Simulation summary

Task: estimate the DFT (r2SCAN) result for Rb<sub>6</sub>GaP<sub>2</sub> [#72] (remark: the magnetic order is undecided).
Answer: largest atomic moment 0.01 μB, magnetisation 0.01 T and size of the spin polarisation at Fermi level 21 %

Q: What does DFT (r2SCAN) give for Ca2Cu9Au [Cmmm]?
A: The phonon-limited resistivity at 300 K is 7.0 μΩ cm.

Task: estimate the r²SCAN+rVV10 result for K<sub>6</sub>MnZrTiO<sub>4</sub>F<sub>8</sub> [#12].
Answer: theoretical band gap 1.94 eV

Q: What does DFT (r2SCAN) give for ZnTi<sub>2</sub>N<sub>3</sub> [#12]?
A: The net moment is 0.00 μB/atom.

Task: estimate the DFT (r2SCAN) result for Rh<sub>2</sub>Si [#225].
Answer: density 8.98 g/cm³, energy above competing phases -29 meV/atom, cohesive energy 5.93 eV/atom and states at Fermi level 0.58 per eV per atom
Experimentally, Rh2Si (α-Co2Si type, Pnma) has a density of 9.9 g/cm³.

Q: What does DFT (PBEsol) give for PdPtSi [#189]?
A: The phonon-limited resistivity at 300 K along the best direction is 16.83 μΩ cm, the ratio of the highest to the lowest resistivity by direction is 1.41, the phonon-limited resistivity at 77 K by Ziman's formula is 4.02 μΩ cm, the rise of the phonon-limited resistivity with temperature at 300 K is 0.357 % per K, the Drude lifetime of the electrons at 300 K is 17.1 fs and the plasma energy in PBEsol is 3.71 eV.

Q: What does DFT (PBEsol) give for Nb5Ni2B5 [Cmcm]?
A: The phonon-limited resistivity at 300 K is 23.5 μΩ cm.

Q: What does r²SCAN+rVV10 give for Nd<sub>9</sub>Th [#83]?
A: The energy of formation is 0.03 eV/atom.